Simulation summary

With r2SCAN and r2SCAN+rVV10, we obtain for InSiS3 (P-31m) a total (electronic + ionic) dielectric constant of 11.4.
With r²SCAN, we obtain for InSe3 (P1) a temperature coefficient of the valence band edge at 300 K (fixed lattice) of 0.40 meV/K, a zero-point shift ΔE_VBM without lattice expansion of 44 meV and a VBM renormalization at 300 K without thermal expansion of 144 meV.